* a-SiO2 with a low mass density, one H2O molecule: rev-vdW-DF2 on r2SCAN+rVV10 geometries (remark: not checked against measurements; the glass is a bond-switching model; in some cells what the saddle joins is unconfirmed, or a lower path may be missing, or the top is approximate, as no saddle converged, or one of the path's saddles is unconfirmed, so the barrier may be too low) median permeation activation energy E_P (5 cells, maximum along the most favorable pathway through the glass, measured from the free gas) -0.22 eV, 5-cell median of the bottleneck energy on the easiest diffusion path through the glass, relative to the most stable site 0.24 eV